Relaxed structures from a DFT study of these cases:
- an O vacancy with added S near the interface of amorphous HfO2 on amorphous InGaZnO4
- an O vacancy near the interface of amorphous HfO2 on amorphous InGaZnO4

They can include metastable forms and reference structures, such as a clean host or a free molecule. Learned potentials proposed many of the starting structures, and made any amorphous part.

A periodic cell (Ga20Hf40In20O159SZn20, charge +1, net moment 1 μB), relaxed in r2SCAN:
260
Lattice="11 0 0 0 11 0 0 0 26.3517" pbc="T T T"
O 7.872 1.028 0.049
O 6.061 8.393 0.089
In 1.725 9.331 0.225
O 4.372 5.712 0.445
O 5.181 0.091 0.467
Ga 0.879 4.364 0.726
O 3.436 8.28 0.681
In 9.505 2.19 0.888
O 10.378 5.613 0.878
Zn 5.249 2.027 1.004
O 0.22 7.982 1.124
O 7.618 9.78 1.538
Zn 6.995 7.53 1.595
O 7.188 5.452 1.69
In 4.843 9.589 1.833
O 0.764 10.314 1.848
In 1.896 1.07 1.92
In 9.704 9.604 1.856
O 0.797 2.886 2.004
O 1.844 5.404 1.994
Zn 7.279 0.605 2.078
O 3.681 2.18 2.203
Ga 9.003 5.536 2.231
In 3.64 6.622 2.207
O 6.655 2.444 2.345
O 8.804 7.484 2.299
Ga 0.661 6.809 2.491
O 9.277 0.858 2.615
O 9.238 3.685 2.635
O 5.363 7.77 2.773
O 3.218 10.482 2.841
Zn 2.95 3.799 2.889
Zn 6.189 4.226 2.879
O 1.998 7.852 3.165
O 5.853 10.887 3.405
O 4.518 4.913 3.467
O 10.462 5.961 3.643
Ga 1.633 9.65 3.573
Zn 4.25 0.979 3.724
In 0.117 3.886 3.791
Zn 8.166 2.484 3.854
O 10.354 9.328 3.926
O 1.239 0.669 4.078
O 7.653 6.029 4.5
In 9.133 7.643 4.512
In 10.21 0.416 4.58
O 2.011 4.025 4.592
In 5.803 7.207 4.731
Ga 6.846 10.41 4.848
O 6.781 3.292 5.035
O 3.706 6.853 4.991
O 7.296 8.68 4.991
O 8.185 0.712 5.198
O 10.174 2.669 5.162
O 3.77 1.797 5.405
O 2.128 9.515 5.433
In 3.67 4.822 5.542
Ga 7.27 4.849 5.856
In 2.049 0.672 6.066
Zn 5.476 2.188 6.083
Ga 3.049 8.089 6.128
O 6.006 0.152 6.334
O 5.643 5.613 6.353
O 9.946 7.58 6.458
O 0.014 10.804 6.482
O 4.781 8.576 6.727
Zn 0.406 8.869 6.739
Ga 10.615 3.122 6.9
Ga 7.786 1.003 7.067
O 0.129 4.843 7.262
O 8.385 4.941 7.309
O 1.85 7.539 7.39
Ga 9.8 6.141 7.55
Ga 4.906 10.236 7.512
O 1.017 2.005 7.555
O 3.233 4.43 7.595
O 9.222 2.187 7.737
Zn 5.696 7.091 7.667
O 6.513 2.27 7.752
O 3.186 10.902 7.773
Zn 1.729 5.727 8.002
O 8.555 10.613 7.996
In 10.46 0.471 8.427
Zn 2.298 2.767 8.699
O 7.303 7.351 8.665
O 0.655 9.622 8.84
In 7.828 3.564 8.875
O 5.823 10.512 9.055
Ga 4.333 4.678 9.18
O 4.578 6.567 9.154
O 10.435 6.678 9.272
In 7.647 9.276 9.27
Ga 2.419 10.134 9.287
Zn 5.583 1.489 9.472
O 4.024 2.807 9.567
O 6.156 4.615 9.92
O 2.448 5.587 9.936
O 9.511 4.03 9.977
Ga 0.005 8.319 9.997
O 3.706 9.03 10.001
O 10.055 0.929 10.463
O 7.224 2.23 10.453
In 6.381 6.703 10.535
Ga 3.253 7.268 10.469
O 2.044 0.355 10.558
O 1.4 2.935 10.576
O 9.376 8.962 10.566
Ga 9.753 5.67 10.715
O 1.468 7.974 11.12
O 6.541 8.81 11.084
Ga 5 9.911 11.133
In 8.073 0.511 11.257
O 5.026 0.768 11.275
Ga 1.808 4.57 11.333
In 3.246 1.851 11.507
In 10.47 2.799 11.466
O 8.274 6.366 11.533
Zn 0.514 0.052 11.626
Zn 6.453 3.458 11.685
O 4.546 6.771 11.79
O 0.117 5.114 11.871
O 3.387 3.993 12.101
In 8.851 8.368 12.537
O 10.875 9.604 12.717
Ga 4.205 5.387 12.946
O 4.461 9.498 12.873
O 10.866 1.321 13.046
Ga 1.066 8.164 13.001
O 5.933 4.577 13.108
O 8.001 10.638 13.125
O 7.677 2.364 13.226
S 8.839 3.563 13.262
O 2.707 1.018 13.355
O 2.243 6.52 13.409
O 10.512 7.156 13.354
Zn 7.621 5.711 13.52
O 1.117 3.676 13.659
Zn 5.754 8.415 13.669
O 7.408 7.605 13.769
Zn 10.011 10.746 13.995
Hf 0.53 5.516 14.082
Zn 3.346 10.319 14.15
Hf 1.32 1.9 14.487
O 1.915 8.751 14.636
Hf 7.245 0.84 14.759
O 4.272 5.519 14.816
O 5.486 2.172 15.163
Hf 5.648 4.157 15.378
O 7.43 4.951 15.435
Hf 3.121 7.186 15.35
O 4.849 8.205 15.435
O 0.47 0.131 15.508
O 8.755 10.712 15.534
O 10.224 5.632 15.656
O 1.719 5.673 15.82
O 5.902 10.747 15.8
O 8.288 2.192 15.852
O 2.735 2.466 15.925
O 10.956 2.611 15.99
O 3.129 10.677 16.052
Hf 9.128 4.056 16.241
Hf 9.856 0.997 16.636
Hf 4.386 1.15 16.607
Hf 1.282 9.649 16.721
O 7.533 7.716 16.937
O 10.74 8.09 17.043
Hf 6 9.026 17.017
O 2.422 7.857 17.159
O 5.463 4.336 17.341
Hf 0.511 6.246 17.362
Hf 1.683 3.204 17.534
O 10.824 4.239 17.68
O 10.331 10.454 17.869
O 5.823 1.482 18.039
O 8.28 4.556 17.953
O 5.127 7.457 18.053
Hf 9.002 8.606 18.145
Hf 6.732 6.06 18.203
O 3.419 2.237 18.322
O 7.515 10 18.298
O 9.263 1.85 18.377
O 2.093 10.233 18.395
O 2.043 5.083 18.51
O 4.872 10.031 18.503
O 0.936 1.859 18.735
Hf 3.503 8.493 19.054
Hf 5.208 3.208 19.168
O 10.57 6.136 19.297
O 8.103 7.116 19.289
Hf 9.786 3.659 19.353
Hf 6.262 0.23 19.699
Hf 9.833 0.329 19.724
O 1.664 7.744 19.729
Hf 2.557 0.773 19.754
O 5.806 5.265 19.759
O 9.969 8.984 19.956
O 6.823 2.497 20.188
Hf 1.36 5.744 20.336
O 4.556 1.243 20.399
O 8.622 4.708 20.546
O 2.992 9.892 20.642
O 8.116 0.02 20.703
O 0.591 0.121 20.714
O 0.383 4.011 20.707
O 4.247 7.584 20.701
O 9.722 2.108 20.828
O 4.144 3.803 20.8
Hf 9.249 6.613 20.958
Hf 0.791 9.059 21.086
O 2.271 2 21.393
O 5.979 9.923 21.449
Hf 4.646 5.702 21.607
Hf 7.479 3.55 21.782
O 0.144 7.003 21.754
Hf 0.399 2.249 21.928
O 7.925 7.809 21.873
O 2.513 5.88 21.969
Hf 4.117 2.319 22.338
O 6.494 5.215 22.309
Hf 4.187 9.202 22.289
Hf 7.895 9.763 22.357
O 2.089 8.638 22.627
O 10.076 9.562 22.551
O 4.007 0.209 22.851
O 6.141 2.4 22.893
O 8.94 5.616 22.869
O 5.089 7.386 23.122
O 4.146 4.28 23.22
O 8.679 2.918 23.286
O 0.617 0.821 23.478
O 0.401 3.417 23.547
Hf 1.53 6.908 23.456
Hf 7.238 6.731 23.584
O 8.506 0.132 23.957
O 7.267 8.774 24.094
O 3.259 2.12 24.308
Hf 9.678 4.421 24.385
Hf 10.377 10.427 24.373
O 3.947 9.259 24.532
O 6.109 0.295 24.566
Hf 7.296 1.981 24.599
O 0.08 6.021 24.611
O 2.952 6.312 24.702
Hf 4.114 0.238 24.879
O 5.888 5.825 24.9
O 0.594 8.635 24.886
Hf 1.2 2.058 25.04
Hf 4.005 4.337 25.188
O 8.485 6.341 25.266
Hf 4.569 7.407 25.339
O 5.578 3.055 25.729
O 8.249 3.581 25.668
Hf 7.254 10.016 25.788
O 10.769 0.807 25.924
O 10.751 3.346 25.945
Hf 10.151 7.289 25.879
O 9.285 9.263 25.902
O 2.263 3.692 26.024
O 2.371 0.405 26.121
Zn 6.861 4.83 26.254

A periodic cell (Ga20Hf40In20O159SZn20, charge +1, net moment 1 μB), relaxed in r2SCAN:
260
Lattice="11 0 0 0 11 0 0 0 26.3517" pbc="T T T"
O 7.853 1.038 0.061
O 6.036 8.4 0.119
In 1.711 9.323 0.235
O 4.361 5.705 0.444
O 5.166 0.092 0.47
Ga 0.872 4.349 0.727
O 3.421 8.272 0.678
In 9.503 2.183 0.882
O 10.379 5.61 0.894
Zn 5.23 2.028 0.998
O 0.203 7.976 1.134
O 7.615 9.785 1.549
Zn 6.968 7.513 1.606
O 7.172 5.444 1.689
In 4.833 9.579 1.83
In 1.885 1.061 1.914
In 9.692 9.583 1.863
O 0.748 10.308 1.861
O 0.768 2.864 1.999
O 1.831 5.379 2.012
Zn 7.26 0.608 2.078
O 3.663 2.177 2.21
Ga 8.989 5.53 2.231
In 3.624 6.611 2.198
O 6.624 2.444 2.348
O 8.778 7.472 2.312
Ga 0.647 6.795 2.495
O 9.251 0.883 2.642
O 9.226 3.685 2.63
O 5.336 7.759 2.792
O 3.208 10.471 2.845
Zn 2.954 3.794 2.921
Zn 6.167 4.225 2.881
O 1.989 7.839 3.164
O 5.844 10.88 3.413
O 4.507 4.918 3.496
Ga 1.628 9.638 3.581
Zn 4.238 0.97 3.724
O 10.447 5.953 3.654
Zn 8.159 2.472 3.833
In 0.105 3.876 3.784
O 10.322 9.32 3.935
O 1.234 0.649 4.093
O 7.623 6.011 4.516
In 9.102 7.631 4.516
In 10.202 0.408 4.587
O 1.993 3.999 4.614
In 5.763 7.172 4.745
Ga 6.836 10.389 4.853
O 6.79 3.26 5.035
O 3.666 6.822 5.036
O 7.26 8.653 5.007
O 8.184 0.673 5.229
O 10.173 2.668 5.17
O 3.757 1.785 5.411
O 2.093 9.483 5.45
In 3.628 4.799 5.6
Ga 7.256 4.819 5.862
In 2.036 0.658 6.081
Zn 5.472 2.163 6.067
Ga 3.016 8.065 6.167
O 5.996 0.124 6.344
O 5.618 5.559 6.367
O 9.927 7.575 6.459
O 10.99 10.803 6.501
O 4.766 8.525 6.753
Zn 0.383 8.865 6.75
Ga 10.616 3.122 6.904
Ga 7.787 0.995 7.08
O 0.122 4.835 7.325
O 8.378 4.923 7.314
O 1.829 7.535 7.45
Ga 4.905 10.194 7.51
O 1.007 1.997 7.576
Ga 9.787 6.137 7.552
O 9.223 2.186 7.744
O 6.506 2.263 7.73
O 3.196 4.444 7.671
Zn 5.647 7.022 7.689
O 3.186 10.848 7.75
Zn 1.712 5.733 8.12
O 8.531 10.644 8.089
In 10.455 0.483 8.456
O 7.287 7.291 8.646
Zn 2.255 2.782 8.746
O 0.629 9.637 8.846
In 7.813 3.546 8.88
O 5.832 10.459 9.053
O 4.6 6.507 9.232
In 7.643 9.211 9.238
Ga 4.308 4.62 9.294
O 10.408 6.721 9.265
Ga 2.409 10.094 9.265
Zn 5.607 1.451 9.44
O 4.026 2.736 9.534
O 9.452 4.044 10.037
O 6.165 4.527 10.016
Ga 10.973 8.36 10.023
O 3.699 8.983 9.964
O 2.473 5.545 10.062
O 7.288 2.084 10.353
O 2.073 0.397 10.465
O 10.067 0.96 10.498
In 6.399 6.65 10.537
Ga 3.241 7.245 10.525
O 1.427 2.968 10.633
O 9.342 9.033 10.562
Ga 9.748 5.709 10.705
O 1.455 7.978 11.101
O 6.543 8.807 11.055
Ga 4.994 9.899 11.068
O 5.07 0.741 11.249
In 8.205 0.658 11.495
In 3.308 1.828 11.469
In 10.488 2.861 11.467
Ga 1.854 4.542 11.547
O 8.278 6.43 11.499
Zn 0.617 0.143 11.64
Zn 6.604 3.273 11.792
O 0.126 5.215 11.835
O 4.584 6.783 11.873
O 3.566 3.95 12.019
In 8.761 8.388 12.536
O 10.996 9.674 12.664
O 4.354 9.478 12.773
Ga 4.391 5.285 12.916
O 10.846 1.409 13.039
Ga 1.045 8.173 12.993
O 7.492 1.974 13.051
O 8.14 10.411 13.084
O 6.074 4.521 13.157
O 2.678 0.995 13.291
S 9.129 3.942 13.373
O 2.1 6.538 13.413
O 10.439 7.234 13.373
O 1.292 3.774 13.484
Zn 5.604 8.283 13.473
Zn 7.658 5.742 13.606
O 7.291 7.584 13.75
Zn 10.129 10.714 14
Hf 0.368 5.524 14.07
Zn 3.318 10.296 14.124
Hf 1.37 2.001 14.419
O 1.876 8.756 14.66
Hf 7.3 0.879 14.769
O 4.23 5.459 14.762
O 5.553 2.197 15.191
Hf 3.011 7.099 15.299
O 4.742 8.143 15.299
Hf 5.653 4.175 15.415
O 0.583 0.211 15.476
O 8.873 10.795 15.499
O 7.39 5.059 15.56
O 10.177 5.761 15.734
O 8.34 2.26 15.826
O 1.65 5.584 15.808
O 5.943 10.74 15.765
O 2.789 2.495 15.859
O 0.024 2.714 15.895
O 3.228 10.646 16.032
Hf 9.123 4.131 16.273
Hf 9.965 1.075 16.613
Hf 4.412 1.177 16.579
Hf 1.288 9.676 16.707
Hf 5.813 8.956 16.816
O 7.483 7.956 16.947
O 2.359 7.811 17.124
O 10.736 8.148 17.066
O 5.425 4.315 17.363
Hf 0.521 6.305 17.386
Hf 1.717 3.281 17.466
O 10.832 4.266 17.657
O 10.474 10.521 17.839
O 5.033 7.362 17.932
O 5.802 1.44 18.043
O 8.27 4.595 17.988
Hf 9.019 8.705 18.143
Hf 6.7 6.079 18.214
O 9.313 1.935 18.328
O 3.433 2.267 18.276
O 2.219 10.233 18.343
O 2.053 5.117 18.515
O 5.054 9.896 18.522
O 7.923 10.35 18.547
O 0.989 1.902 18.629
Hf 3.5 8.475 19.039
Hf 5.189 3.188 19.16
O 8.091 7.16 19.233
O 10.558 6.099 19.3
Hf 9.809 3.735 19.355
Hf 6.278 0.224 19.748
Hf 9.652 0.365 19.668
Hf 2.521 0.801 19.704
O 1.64 7.758 19.704
O 5.812 5.278 19.758
O 9.955 8.92 19.976
O 6.813 2.483 20.165
Hf 1.359 5.752 20.35
O 4.527 1.243 20.374
O 0.5 0.139 20.624
O 8.615 4.749 20.565
O 2.966 9.904 20.622
O 0.409 4.003 20.713
O 4.236 7.577 20.674
O 9.678 2.158 20.785
O 4.138 3.803 20.795
O 8.077 0.141 20.916
Hf 9.237 6.669 20.934
Hf 0.764 9.095 21.063
O 2.241 1.977 21.381
O 5.956 9.902 21.449
Hf 4.644 5.699 21.617
O 0.14 7 21.746
Hf 7.483 3.524 21.753
Hf 0.361 2.213 21.898
O 7.884 7.814 21.87
O 2.515 5.899 21.976
Hf 4.095 2.312 22.326
O 6.491 5.188 22.312
Hf 4.159 9.204 22.271
Hf 7.869 9.763 22.406
O 2.061 8.658 22.613
O 10.052 9.54 22.571
O 3.998 0.206 22.844
O 6.124 2.392 22.878
O 8.946 5.647 22.878
O 5.066 7.373 23.104
O 4.128 4.274 23.217
O 8.668 2.904 23.272
O 0.597 0.8 23.463
O 0.378 3.388 23.527
Hf 1.514 6.928 23.453
Hf 7.235 6.714 23.577
O 8.494 0.108 24.012
O 7.237 8.748 24.129
O 3.238 2.107 24.297
Hf 9.672 4.414 24.361
Hf 10.375 10.409 24.381
O 3.937 9.255 24.52
O 6.099 0.287 24.565
Hf 7.278 1.981 24.592
O 0.077 6.012 24.611
O 2.94 6.322 24.703
Hf 4.102 0.232 24.873
O 5.875 5.828 24.898
O 0.589 8.622 24.893
Hf 1.183 2.056 25.018
Hf 3.992 4.339 25.185
O 8.472 6.331 25.282
Hf 4.562 7.41 25.328
O 8.237 3.58 25.646
O 5.561 3.049 25.718
Hf 7.25 10.016 25.801
O 10.764 0.806 25.923
O 10.741 3.349 25.935
Hf 10.142 7.271 25.881
O 9.281 9.248 25.918
O 2.253 3.682 26.019
O 2.361 0.391 26.121
Zn 6.863 4.835 26.244

A periodic cell (Ga20Hf40In20O159SZn20, charge +1, net moment 1 μB), relaxed in r2SCAN:
260
Lattice="11 0 0 0 11 0 0 0 26.3517" pbc="T T T"
O 7.87 1.03 0.043
O 6.055 8.4 0.092
In 1.717 9.338 0.224
O 4.365 5.717 0.444
O 5.174 0.096 0.471
Ga 0.879 4.36 0.729
O 3.428 8.284 0.681
In 9.501 2.19 0.882
O 10.387 5.624 0.889
Zn 5.238 2.034 0.999
O 0.209 7.993 1.125
O 7.622 9.785 1.536
Zn 6.984 7.526 1.594
O 7.182 5.451 1.689
In 4.837 9.588 1.831
In 1.896 1.069 1.925
In 9.701 9.601 1.858
O 0.758 10.319 1.855
O 0.793 2.88 2.007
O 1.84 5.396 2.005
Zn 7.267 0.607 2.068
O 3.679 2.18 2.213
Ga 8.998 5.539 2.23
In 3.633 6.62 2.205
O 6.652 2.449 2.329
O 8.792 7.483 2.307
Ga 0.651 6.807 2.483
O 9.261 0.88 2.634
O 9.24 3.691 2.629
O 5.353 7.769 2.779
Zn 2.956 3.799 2.909
Zn 6.181 4.224 2.882
O 3.215 10.476 2.851
O 1.99 7.848 3.162
O 5.855 10.889 3.407
O 4.516 4.918 3.483
O 10.457 5.963 3.648
Ga 1.629 9.644 3.582
Zn 4.246 0.972 3.73
Zn 8.17 2.475 3.832
In 0.115 3.889 3.789
O 10.342 9.33 3.93
O 1.242 0.657 4.094
O 7.645 6.022 4.51
In 9.123 7.64 4.514
In 10.212 0.416 4.59
O 2.006 4.016 4.608
In 5.788 7.188 4.735
Ga 6.849 10.402 4.848
O 6.79 3.277 5.018
O 3.689 6.838 5.013
O 7.282 8.668 4.997
O 8.193 0.691 5.223
O 10.182 2.673 5.168
O 3.764 1.788 5.413
O 2.107 9.492 5.45
In 3.651 4.812 5.578
Ga 7.271 4.829 5.855
In 2.047 0.661 6.085
Zn 5.479 2.175 6.066
Ga 3.036 8.073 6.154
O 6.005 0.138 6.333
O 5.636 5.578 6.352
O 9.943 7.581 6.458
O 0.002 10.809 6.501
O 4.782 8.542 6.741
Zn 0.403 8.869 6.752
Ga 10.622 3.122 6.906
Ga 7.791 1.002 7.081
O 0.13 4.838 7.309
O 8.389 4.924 7.309
O 1.85 7.531 7.432
Ga 9.796 6.141 7.549
Ga 4.92 10.208 7.507
O 1.016 2.001 7.577
O 3.224 4.434 7.641
O 9.23 2.189 7.746
O 6.513 2.274 7.726
Zn 5.675 7.042 7.675
O 3.2 10.86 7.763
Zn 1.73 5.723 8.079
O 8.546 10.644 8.071
In 10.464 0.483 8.46
O 7.304 7.298 8.646
Zn 2.273 2.771 8.745
O 0.654 9.636 8.839
In 7.82 3.552 8.881
O 5.856 10.477 9.038
O 4.604 6.527 9.196
In 7.651 9.223 9.232
Ga 4.327 4.635 9.256
O 10.423 6.708 9.263
Ga 2.429 10.109 9.283
Zn 5.594 1.448 9.447
O 4.031 2.754 9.552
O 9.46 4.035 10.045
O 6.168 4.547 9.998
O 2.487 5.544 10.014
Ga 10.99 8.351 10.004
O 3.713 9.005 10.005
O 7.265 2.103 10.355
O 2.053 0.4 10.483
O 10.059 0.965 10.498
In 6.395 6.667 10.54
Ga 3.252 7.245 10.498
O 9.363 9.028 10.539
O 1.427 2.963 10.628
Ga 9.758 5.701 10.708
O 6.564 8.814 11.048
O 1.464 7.968 11.091
Ga 5.011 9.88 11.133
O 5.041 0.727 11.252
In 8.192 0.686 11.495
In 3.289 1.833 11.49
In 10.5 2.861 11.492
Ga 1.861 4.56 11.486
O 8.284 6.427 11.492
Zn 0.59 0.124 11.647
Zn 6.583 3.305 11.782
O 0.148 5.199 11.831
O 4.572 6.774 11.828
O 3.519 3.956 12.069
In 8.782 8.383 12.508
O 10.978 9.647 12.673
Ga 4.357 5.322 12.92
O 4.438 9.486 12.864
O 10.808 1.379 13.049
Ga 1.055 8.153 12.985
O 7.443 1.987 13.053
O 8.115 10.41 13.056
O 6.045 4.541 13.15
O 2.645 0.983 13.304
S 9.103 3.92 13.376
O 2.142 6.527 13.402
O 10.457 7.208 13.364
O 1.23 3.727 13.537
Zn 7.653 5.738 13.602
Zn 5.689 8.372 13.684
O 7.348 7.588 13.761
Zn 10.067 10.689 13.992
Hf 0.413 5.517 14.073
Zn 3.312 10.303 14.144
Hf 1.325 1.958 14.449
O 1.895 8.75 14.645
Hf 7.224 0.877 14.758
O 4.25 5.489 14.774
O 5.486 2.187 15.204
Hf 3.064 7.14 15.316
Hf 5.641 4.167 15.41
O 4.793 8.168 15.442
O 0.487 0.168 15.488
O 7.392 5.017 15.547
O 8.773 10.764 15.481
O 10.196 5.719 15.731
O 8.272 2.239 15.832
O 1.675 5.624 15.8
O 5.872 10.73 15.763
O 2.731 2.463 15.898
O 10.96 2.668 15.927
O 3.119 10.669 16.045
Hf 9.122 4.102 16.259
Hf 9.862 1.04 16.596
Hf 4.38 1.134 16.61
Hf 1.271 9.655 16.696
O 7.514 7.731 16.925
O 10.731 8.118 17.05
Hf 5.969 9.024 16.994
O 2.38 7.816 17.141
O 5.418 4.348 17.362
Hf 0.523 6.28 17.37
Hf 1.685 3.224 17.511
O 10.827 4.242 17.678
O 10.303 10.483 17.83
O 5.823 1.484 18.032
O 8.276 4.556 17.99
O 5.117 7.462 18.06
Hf 8.982 8.621 18.128
Hf 6.729 6.062 18.19
O 9.267 1.875 18.349
O 3.414 2.236 18.305
O 7.485 10.007 18.282
O 2.074 10.215 18.384
O 2.052 5.08 18.513
O 4.842 10.046 18.474
O 0.936 1.857 18.694
Hf 3.489 8.488 19.041
Hf 5.195 3.208 19.166
O 10.568 6.121 19.3
O 8.106 7.12 19.273
Hf 9.789 3.673 19.35
Hf 6.256 0.231 19.684
Hf 9.829 0.342 19.69
Hf 2.548 0.772 19.732
O 1.654 7.737 19.717
O 5.816 5.267 19.763
O 9.969 9 19.932
O 6.814 2.492 20.181
Hf 1.36 5.736 20.336
O 4.545 1.246 20.386
O 8.633 4.71 20.571
O 2.982 9.893 20.628
O 8.115 0.02 20.68
O 0.582 0.129 20.694
O 0.391 4.004 20.711
O 4.238 7.591 20.695
O 9.722 2.109 20.808
O 4.136 3.809 20.798
Hf 9.245 6.62 20.953
Hf 0.784 9.063 21.067
O 2.263 1.994 21.378
O 5.972 9.93 21.438
Hf 4.645 5.71 21.603
O 0.14 7.011 21.747
Hf 7.458 3.551 21.768
Hf 0.392 2.239 21.918
O 7.913 7.817 21.861
O 2.511 5.889 21.97
Hf 4.105 2.319 22.331
O 6.49 5.221 22.313
Hf 4.179 9.205 22.278
Hf 7.89 9.77 22.341
O 10.07 9.564 22.541
O 2.081 8.647 22.616
O 4.002 0.21 22.846
O 6.128 2.397 22.889
O 8.941 5.647 22.881
O 5.083 7.393 23.117
O 4.14 4.281 23.216
O 8.667 2.929 23.268
O 0.616 0.817 23.474
O 0.389 3.409 23.543
Hf 1.524 6.919 23.45
Hf 7.236 6.741 23.584
O 8.501 0.142 23.944
O 7.266 8.783 24.087
O 3.248 2.119 24.3
Hf 9.676 4.421 24.371
Hf 10.371 10.427 24.363
O 3.938 9.264 24.529
O 6.104 0.297 24.568
Hf 7.292 1.983 24.588
O 0.077 6.023 24.609
O 2.946 6.319 24.699
Hf 4.109 0.24 24.875
O 5.883 5.834 24.899
O 0.591 8.638 24.882
Hf 1.193 2.06 25.036
Hf 4 4.342 25.183
O 8.476 6.351 25.28
Hf 4.561 7.412 25.335
O 5.57 3.059 25.724
O 8.245 3.583 25.654
Hf 7.253 10.018 25.784
O 10.763 0.81 25.918
O 10.747 3.353 25.946
Hf 10.148 7.29 25.874
O 9.282 9.267 25.894
O 2.26 3.692 26.023
O 2.367 0.409 26.125
Zn 6.862 4.835 26.248
